Calculated properties

- niobium nitride (NbN) [P-62m, no. 189]: r²SCAN shear modulus G 177.7 GPa, elastic modulus 445 GPa [measured: NbN (phase not stated): shear modulus 156 GPa (isotropic average); NbN (ε, hexagonal, P63/mmc): Young's modulus 480 GPa]